Computed values

We ran PBEsol+D3 on C$_{9}$H$_{5}$N (P$\bar{1}$) (remark: doubtful) and found that its electron effective mass m* is 2.23 m₀.